| Compound | Symmetry | System | Functional | Result |
|---|---|---|---|---|
| diamond-cubic Ge | Fd-3m | carbon-hydrogen pair (C_Ge–Hᵢ), C3v-symmetric defect of charge 0, computed at the measured unit-cell dimensions | RPBE | bond length H-C (at the defect, 64-site cell, one k-point) 1.117 Å |
| 3C-SiC | F-43m | Al on Si's site next to interstitial H, 3C polytype, charge 0, Cs symmetry | HSE06 at r²SCAN's lattice | bond length H-C (at the defect) 1.106 Å; bond length Al-H (at the defect) 1.697 Å |